{"formula": "nonpolar o-phase (Pbcn) HfO2 (111) film with 5 layers of metal ions and vacuum on both sides", "case": "indexed on a 4.9 × 5.7 × 5.2 Å cell, with 1 HF taken up on each face per 48 Å² cell", "xc": "r²SCAN+rVV10", "remark": "not checked against measurements", "avg. bond length of surface F (bound to 1 cation) [Å]": 1.95, "average Bader charge of surface F bonded to 1 cation [e]": -0.73, "average bond length of 2-fold coordinated surface O [Å]": 1.97, "⟨q_Bader⟩ of surface O_2c [e]": -1.25, "average bond length of 3-fold coordinated surface O [Å]": 2.11, "⟨q_Bader⟩ of surface O_3c [e]": -1.34}
{"formula": "a free-standing (010) film of 6 cation layers cut from monoclinic (P21/c) Hf0.5Zr0.5O2", "case": "Hf and Zr in alternate planes, with 2 × (O replaced by 2 F) on each face per 27 Å² cell", "xc": "r²SCAN+rVV10", "remark": "not checked against measurements", "avg. bond length of surface F (bound to 1 cation) [Å]": 1.89, "average Bader charge of surface F bonded to 1 cation [e]": -0.66, "average bond length of 2-fold coordinated surface F [Å]": 2.10, "⟨q_Bader⟩ of surface F_2c [e]": -0.73, "average bond length of 3-fold coordinated surface O [Å]": 2.09, "⟨q_Bader⟩ of surface O_3c [e]": -1.30}
{"formula": "isolated slab with 8 metal-atom layers built from bulk ferroelectric Pca21 ZrO2 in the (011) orientation", "case": "polar axis c, with 1 × (O replaced by 2 F) on each face per 38 Å² cell, faces named by its polarization as cut", "xc": "r²SCAN+rVV10", "remark": "not checked against measurements; the film left that phase as it relaxed, and what it became depends on the search", "mean bond length of F bound to 1 cation (at the polarization's negative face) [Å]": 1.91, "mean Bader charge of F bound to 1 cation (at the polarization's negative face) [e]": -0.70, "avg. F bond length (F CN = 2, negative polar face) [Å]": 2.19, "average net Bader charge of F with 2 cation neighbors at the P− surface [e]": -0.80, "avg. O bond length (O CN = 3, negative polar face) [Å]": 2.11, "average net Bader charge of O with 3 cation neighbors at the P− surface [e]": -1.30}
{"formula": "freestanding (110)-oriented rutile SnO2 (P42/mnm) film 4 cation layers thick", "case": "2×1 cell, with 2 × (O replaced by 2 F) on each face per 43 Å² cell", "xc": "r²SCAN+rVV10", "remark": "not checked against measurements", "avg. bond length of surface F (bound to 1 cation) [Å]": 1.90, "average Bader charge of surface F bonded to 1 cation [e]": -0.69, "average bond length of 2-fold coordinated surface F [Å]": 2.08, "⟨q_Bader⟩ of surface F_2c [e]": -0.72, "average bond length of 3-fold coordinated surface O [Å]": 2.07, "⟨q_Bader⟩ of surface O_3c [e]": -1.29}